When NbTi3Sb2P2 (space group P3m1) (+3% uniaxial strain along [0001]) is calculated with DFT (PBEsol), the N(E) within ~0.2 eV of E<sub>F</sub> is 0.443 states/eV per atom, the strain energy E<sub>s</sub> is 6.425 meV/atom and the uniaxial normal stress (compression negative) is 3.823 GPa.